Simulation summary

| Compound | Symmetry | Case | Theory | Remark | Result |
|---|---|---|---|---|---|
| Cd4SSe3 | Pmmm | - | PBEsol | doubtful | density of states within about 0.2 eV of the Fermi energy 0.159 states/eV per atom |
| SnSi3 | P3m1 | on the lattice of GeSi3 | MACE-MPA-0 (machine-learned potential) | - | bulk modulus B0 122 GPa |
| ordered Bi₂Se₀.₅Te₂.₅ | - | ultrathin sheet | PBE | doubtful | ionization potential 5.63 eV |
| ScVZn₂ | P4/mmm | spins alternating (100) planes | PBEsol | - | density of states within about 0.4 eV of the Fermi energy 0.837 states/eV per atom; largest local spin magnetic moment μ_spin 0.948 μ_B; energy relative to the solution obtained from ferromagnetic initial spins -62.99 meV per V atom |